{"compound": "VCo₂", "space_group": "Immm, no. 71", "method": "LDA", "density of states within about 0.2 eV of the Fermi level [states/eV per atom]": 1.501, "mean Fermi velocity [10⁵ m/s]": 2.269, "spin polarisation near the Fermi level [%]": -30.69, "largest spin moment on one atom [μB]": 0.590}
{"compound": "Ca2Ir4InGe3", "space_group": "P-4m2", "system": "-2.4% uniaxial strain along [001]", "method": "OFR2", "density of states within about 0.2 eV of the Fermi level [states/eV per atom]": 0.433}
{"compound": "Ta₃Cr₂Rh", "space_group": "P4/mmm, no. 123", "method": "MS-PBEl", "density of states within about 0.2 eV of the Fermi level [states/eV per atom]": 0.594}
{"compound": "CaIn2", "space_group": "P63/mmc", "system": "+4.5% biaxial strain in the (11-20) plane", "method": "r2SCAN", "density of states within about 0.2 eV of the Fermi level [states/eV per atom]": 0.155, "energy relative to the unstrained cell [meV/atom]": 26.37, "mean in-plane stress, positive in tension [GPa]": 3.219}